| formula | symmetry | method | largest principal value of Z*(Zr) [e] | maximum principal refractive index n_max |
|---|---|---|---|---|
| Cs2ZrSnTe4 | P2/c | derived from perturbation theory for the dielectric response (r2SCAN) | 7.05 | 3.60 |